We ran r²SCAN+SOC on NiAs-type IrSn in P63/mmc (+1.5% biaxial strain in the (11-20) plane) and found that its density of states within about 0.2 eV of the Fermi level is 0.402 states/eV per atom and its mean Fermi velocity is 7.404 10⁵ m/s.
We ran LC-ωPBE on Cu2CdSiSe4 in I-42m, No. 121 (remark: without LO-TO splitting) and found that its top optical phonon is 461 cm-1.
When BaAu2SnTe4 in I222, No. 23 is calculated with SCAN, the theoretical band gap is 0.3 eV.
We ran r²SCAN+SOC on CsAuF6 in R-3m and found that its volume is 19 Å³/atom.
When NaCuC2 in P4/mmm, No. 123 ((110) in-plane biaxial strain of +2%, no out-of-plane cell relaxation) is calculated with r2SCAN, the lowest optical phonon at the zone centre (negative if imaginary) is 97.70 cm⁻¹.
We ran PBEsol on HSE06 bands+SOC on ordered Ga0.5Al0.5N in Pmn21, No. 31 (-4.5% isotropic strain within the (001) plane) and found that its electron mobility at 300 K (mean over directions) is 725.2 cm²/(V s), its electron mobility at 300 K (in the strained plane, on average) is 686.1 cm²/(V s), its electron mobility at 300 K (normal to the strained plane) is 803.5 cm²/(V s), its hole mobility at 300 K (mean over directions) is 77.36 cm²/(V s), its hole mobility at 300 K (in the strained plane, on average) is 96.01 cm²/(V s) and its hole mobility at 300 K (normal to the strained plane) is 40.05 cm²/(V s). Experimentally, Ga0.5Al0.5N (alloy, P63mc) has an electron mobility of 74 cm²/(V s) (film, 4.4e+18 carriers per cm³, n-type, Si-In co-doped). Experimentally, Ga0.5Al0.5N (alloy, wurtzite, P63mc) has a hole mobility of 2.7 cm²/(V s) (film, 2.2e+17 carriers per cm³, p-type, Mg-doped, on AlN/sapphire template).
We ran PBEsol on CrRu2In in R-3m, No. 166 (remark: not the ground state) and found that its lattice constant a is 4.332 Å, its lattice constant c is 10.66 Å, its density is 10.62 g/cm³ and its mean distance to the nearest neighbour is 2.653 Å.
We ran r2SCAN on Ni2In3 in P-3m1 and found that its density of states within about 0.2 eV of the Fermi level is 0.313 states/eV per atom.